Q: What does rev-vdW-DF2 give for the band of the N-C stretch of CH3 bonded to N (mixed with the C-C stretch of CH3 bonded to C; the lower in wavenumber of 2 such; one mode per cell) at the reacting site before the step (O)2Hf(NEtMe)2* + H2O → (O)2Hf(NEtMe)(OH)* + HNEtMe (earlier: Hf(NEtMe)4 binds at O-H and loses NEtMe as HNEtMe, then the grafted group loses NEtMe as HNEtMe to another O-H) on amorphous SiO2 with 4.1 OH per nm² (1.5 nm² cell) (remark: not checked against measurements; one small patch, and a learned potential made the glass)?
A: The out-of-plane IR intensity per cell is 6.6 km/mol.